At the GFN1-xTB (tight binding) level, Si2GeN4 (space group P2_1/m, #11) (+2% [010] uniaxial strain) shows a lowest optical phonon at the zone centre (negative if imaginary) of 108.8 cm⁻¹. At the PET-OMAD-S (machine-learned potential) level, HgZn3SSe2Te (space group Pm, #6) shows a lowest optical phonon at the zone centre (negative if imaginary) of 15.29 cm⁻¹. At the DFT (PBE) level, MgZnO2 (space group P4/mmm) (+3% biaxial strain in the (001) plane) shows a lowest optical phonon at the zone centre (negative if imaginary) of 135.2 cm⁻¹ and a mean electronic relative permittivity of 4.406. According to Tersoff (force field), SiGe (space group R-3m, #166) (+1% [11-20] uniaxial strain) has a lowest optical phonon at the zone centre (negative if imaginary) of 124.1 cm⁻¹.